DFT results

Task: estimate the ωB97X-D3(BJ) result for gaseous WOS⁺ (doublet, cation of: oxosulfidotungsten).
Answer: r(W-O) 1.656 Å, r(W-S) 2.066 Å and angle O-W-S 104 degrees

Task: estimate the B3LYP-D4/C-PCM result for the second transition state in the aqueous cleavage of the W-O bond of WO2(OH)-OWO2OH (a cluster model of WO3) by NH2OH (by its O) (3 further explicit waters, etchant at 1 mol/L, a path on which the metal first binds the new group; at this point: H transfer).
Answer: W-O bond distance (bond to the leaving group) 1.984 Å and imaginary frequency magnitude 581 cm^-1

Q: What does ωB97X-D3(BJ) give for the gas-phase protolysis WH2Cp2 + CH3OH → WH2(CH3O)Cp + CpH?
A: The newly formed W–O bond distance in product 1 is 1.83 Å, the MBO(W–O) for the new bond in the first product is 1.17, the Hirshfeld stockholder charge on the first product's tungsten atom is 0.31 e, the H–C internuclear separation for the new bond in the second-listed product is 1.11 Å and the Mayer's bond order for the new hydrogen-carbon bond in the second-listed product is 0.92.

Task: estimate the ωB97X-D3(BJ) result for the gas-phase protolysis WOF4 + HCOOH → WO(HCOO)F3 + HF.
Answer: newly formed W–O bond distance in product 1 2.04 Å, MBO(W–O) for the new bond in the first product 1.05, Hirshfeld stockholder charge on the first product's tungsten atom 0.93 e, H–F internuclear separation for the new bond in the second-listed product 0.93 Å and Mayer's bond order for the new hydrogen-fluorine bond in the second-listed product 0.97

Task: estimate the B3LYP-D4/C-PCM result for the first activated complex formed as HF splits the tungsten–oxygen bond of WO2(OH)-OWO2OH (a cluster mimicking WO3) in aqueous solution (3 further explicit waters, etchant at 1 mol/L, a path on which the metal first binds the new group; at this point: W-F forms).
Answer: W-O bond distance (bond to the leaving group) 1.849 Å, imaginary frequency magnitude 50 cm^-1, d(W–F) of the forming bond 3.010 Å and angle between the incoming and leaving groups at the reaction center 77 degrees

Task: estimate the ωB97X-D3(BJ) result for gaseous W(O)H2⁺ (doublet, cation of: dihydridooxotungsten).
Answer: r(W-O) 1.631 Å, center–ligand internuclear distance R(W–H) 1.676 Å, bond angle ∠(H–W–H) 103 degrees and angle H-W-O 97 degrees

Q: What does ωB97X-D3(BJ) give for the gas-phase reaction WF6 + Si(OH)2(OSiH3)2 → W(OSi(OH)(OSiH3)2)F5 + HF (second reactant: a molecular model of a geminal silanol; surface modeled: silica)?
A: The newly formed W–O bond distance in product 1 is 1.82 Å, the MBO(W–O) for the new bond in the first product is 1.27, the Hirshfeld stockholder charge on the first product's tungsten atom is 0.97 e, the H–F internuclear separation for the new bond in the second-listed product is 0.93 Å and the Mayer's bond order for the new hydrogen-fluorine bond in the second-listed product is 0.97.

Task: estimate the ωB97X-D3(BJ) result for gaseous W(O)Me (name: methyloxotungsten).
Answer: r(W-O) 1.688 Å, r(W-C) 2.136 Å and angle C-W-O 127 degrees